Simulation summary

monoclinic NaHgCdF6 (Pc) was studied in r2SCAN, where its electron effective mass along an axis tilted 19 degrees from [10−1] equals 11 mₑ. Within r2SCAN+rVV10, monoclinic C10H18N2O6Zn2 (P21/c) is found to have a magnitude of e²qQ/h at the Zn site of 12.9 MHz and a highest nuclear quadrupole resonance frequency of zinc of 3.66 MHz. tetragonal La2MgAg (P4/mmm) was studied in r2SCAN, where its energy width ΔE of the hyperbolic window equals 0.00 eV and its average interband ε₂ between 800 and 2500 nm equals 34. Within r2SCAN shifted to the HSE06 gap, trigonal HoErCF2 (P3m1) is found to have a RI (long-wavelength limit) of 2.46, a high-frequency dielectric constant of 6.07, a real part of the complex refractive index at 589 nm of 3.03, an optical anisotropy Δn in the long-wavelength limit of 0.251, a Δn at 589 nm of 0.781 and a photon energy at which the direct absorption coefficient reaches 1 μm⁻¹ of 2.16 eV. Ti2Ir2Cu2GaAl (P-4m2) was studied in r2SCAN, where its G-modulus equals 53.2 GPa, its Young's modulus E equals 146 GPa, its Poisson's ratio ν equals 0.38, its ρ_calc equals 10.5 g/cc, its K equals 195 GPa and its universal anisotropy factor AU equals 3.6. tetragonal Sr6Al7O16F (I-42d) was studied in r2SCAN shifted to the HSE06 gap, where its real part of the refractive index at 589 nm with the electric field perpendicular to c equals 1.62 and its c-axis refractive index at 589 nm equals 1.61. cubic BaRhSb (P213) was studied in r2SCAN+rVV10, where its real part of the dielectric constant at a wavelength of 633 nm equals 0.46 and its ε2 at 633 nm equals 19. groatite (NaCaMn2(HPO4)2(PO4)) was studied in r2SCAN+U, where its net magnetic moment μ equals 0.00 μB per atom. Within r2SCAN, orthorhombic LaMg4Al2 (Cmmm) is found to have a wavelength of the dip in reflectivity of 550 nm and a reflectivity at the dip wavelength of 65 %. rhombohedral Fe3Rh3Si2 (R3m) was studied in r2SCAN, where its density of electronic states at εF equals 0.51 per eV per atom. Within r2SCAN+U, cubic Eu2CrSnO6 (Fm-3m) is found to have a Eu spin moment magnitude (with SOC) of 6.48 μB, a Cr spin moment magnitude (with SOC) of 2.33 μB and a total spin magnetic moment with spin-orbit coupling of 15.96 μB per formula unit. monoclinic Mg2In8Sn (C2/m) was studied in r2SCAN, where its energy width ΔE of the hyperbolic window equals 0.00 eV and its average interband ε₂ between 800 and 2500 nm equals 83. Within r2SCAN, cubic Cs3(BH4)(B12H12) (P23) is found to have a pressure derivative of the band gap of 284 meV/GPa, a theoretical hydrostatic deformation potential of the gap (dE_g/dlnV) of -3.28 eV, a theoretical change in the smallest direct energy gap per unit volumetric strain of -3.28 eV and a K of 11.5 GPa. monoclinic C12H9ClN4O3 (Cc) was studied in r2SCAN+rVV10, where its number of electrons in occupied 2p states per C atom equals 2.7, its DOS-weighted average of E − E_VBM over occupied C 2p states equals -5.37 eV, its number of electrons in occupied 1s states per H atom equals 0.6, its DOS-weighted average of E − E_VBM over occupied H 1s states equals -6.58 eV, its number of electrons in occupied 2p states per O atom equals 4.5 and its DOS-weighted average of E − E_VBM over occupied O 2p states equals -3.65 eV. Within r2SCAN, rhombohedral HfNb(PO4)3 (R3c) is found to have an average Bader charge of Hf of 2.88 e, an average Bader charge of Nb of 3.03 e, an average Bader charge of P of 3.93 e and an average Bader charge of O of -1.47 e. triclinic C22H18 (P-1) was studied in r2SCAN+rVV10, where its Bader volume averaged over C sites equals 9.6 Å^3 and its Bader volume averaged over H sites equals 6.4 Å^3.